Calculated properties

1. low-density a-InGaZnO<sub>4</sub> (ρ = 4.75 g/cm³), In atom (bonded to 5 O and 1 H; to 6 O without the defect; 2.20 Å from the defect) at interstitial H (charge -1; as H on metal; nearest metals Zn at 1.7 Å, In at 2.2 Å, In at 2.2 Å, Ga at 2.9 Å and In at 3.3 Å): r²SCAN (remark: not checked against measurements; a learned potential made the glass; usually not the lowest form at this charge; includes a lasting rearrangement of the glass; without the cell's charged background, about 0.2 eV higher per unit of positive charge; with the core hole its sign may differ) In 1s binding energy shift in the initial-state approximation, relative to the In mean in the pristine film 0.01 eV, initial-state In 1s core-level binding energy shift relative to the same atom in the defect-free structure 0.03 eV